Simulation summary

Crystal; Space group; System; Functional; Remark; Result
Hf2GaC; R3m; Si substituting for Ga, 1 in 7; BEEF-vdW; -; density of states N(E) averaged over approximately EF ± 0.4 eV 0.343 states/eV per atom
β-Co2As2O7; C2/m; -; PBEsol+DMFT; -; "long-time d-shell moment in the paramagnet (maximum over sites) 2.921 Bohr magnetons; largest instantaneous d-shell magnetic moment 2.936 Bohr magnetons"
MgCoB; P4/nmm, no. 129; (100) face, thickness t = 10.5 Å; HSE06; -; work function φ 4.2 eV
Hg₄S₃Se; Pmn2₁, no. 31; -; Stillinger-Weber (force field); -; bulk modulus B0 64 GPa
PdNiCu₂; R-3m, no. 166; (10-10) face, thickness t = 5.2 Å; PBEsol; -; "density of states N(E) averaged over approximately EF ± 0.2 eV 1.015 states/eV per atom; spin polarization P close to the Fermi level -45.56 %; maximum local spin moment 0.656 Bohr magnetons"
Ti₅Tl₃; Cmmm, no. 65; -; PBEsol; -; "density of states N(E) averaged over approximately EF ± 0.4 eV 1.258 states/eV per atom; spin polarization P close to the Fermi level -1.21 %; maximum local spin moment 0.316 Bohr magnetons"
PdNi3In6; P3m1; (11-20) surface, 8.8 Å film; r²SCAN+rVV10; doubtful: it includes the strain energy of another functional's geometry; surface formation energy 1.2 J/m^2
YMnVSi2; I-4m2; neutral V vacancy, 25-atom cell, from the pure elements; r²SCAN+rVV10; doubtful; formation enthalpy 1.7 eV
Y₂PdGa; Fm-3m, no. 225; neutral Pd on the Y site (Pd_Y), relative to the pure elements, supercell of 32 atoms; MACE-MPA-0 (machine-learned potential); -; formation enthalpy 0.7 eV
Rb₄PtAs₂; R-3m, no. 166; -; r²SCAN; -; "lattice parameter a 5.870 angstrom; c 28.22 angstrom"
Hf₂Zr₂Ir₂CoNi; P-4m2, no. 115; -; HSE12s; -; net magnetization 0.4 Bohr magnetons per atom
BaHOBr; Pnma, no. 62; (010) face, thickness t = 10.8 Å; r²SCAN; -; ionization potential 6.0 eV
LaBiO₃; P2₁/c, no. 14; (010) face, thickness t = 9.5 Å; r²SCAN; -; E_vac − E_CBM 1.8 eV
Nb₃VTe₈; R-3m, no. 166; atomically thin sheet, 2 layers thick; HSE06+D3(BJ); "not the ground state; doubtful"; work function φ 4.9 eV
MnCo; Pmma; (100) surface, 9.7 Å film; v2-sregTM; -; density of states N(E) averaged over approximately EF ± 0.2 eV 1.252 states/eV per atom
BaZn₂Al₅; Immm, no. 71; (100) face, thickness t = 8.5 Å; PBEsol; -; density of states N(E) averaged over approximately EF ± 0.2 eV 0.362 states/eV per atom